Computed values

crystal; symmetry; system; functional; a-axis length [Å]; b-axis lattice constant [Å]; c-axis length [Å]; theoretical density [g/cm3]; ⟨dNN⟩ [Å]; minimum first-shell coordination distance d_min of Si [Å]
WGeSi; Cmmm; (001)-plane biaxial strain: -1.2%; PBE; 4.598; 7.978; 4.668; 11.04; 2.628; 2.583